Simulation summary

compound; method; remark; reaction energy at infinite separation of the adsorbed species [eV]
the reaction MoO(OH)I2* + H* → MoOI2* + H2O* on Mo(111); r2SCAN+rVV10//rev-vdW-DF2; "this method puts whole depositions too far uphill; a bond is so stretched that an adsorbate may be little more than its pieces"; 1.31
ring opening of adsorbed cyclo[C(CHC)CCCHCHCH] to CCHCHCHC(C)CHC* on Ru(0001); r2SCAN+rVV10//rev-vdW-DF2; not checked against measurements; -0.38